Pd2GeSi (P4mm) was studied in LDA (remark: doubtful), where its ⟨v_F⟩ equals 7.155 10⁵ m/s. Within HSE, W₃Te₄ (P6₃/m) (in the unit cell of Nb₃Te₄) is found to have a density of states within about 0.4 eV of the Fermi energy of 0.547 states/eV per atom.